Simulation summary

Formula & Space group & System & Method & G0W0(HSE06) quasiparticle gap including SOC [eV] & Conduction band edge spin splitting (HSE06+G0W0 with SOC) [eV] & HSE06+G0W0+SOC energy of the lowest empty d level relative to the conduction band minimum [eV] \\
\hline
CdFeF4 & I41/a & start: HSE06 & spin-polarised G0W0@HSE06 (with PBE+U's spin-orbit coupling added) & 4.02 & 0.00 & 2.66 \\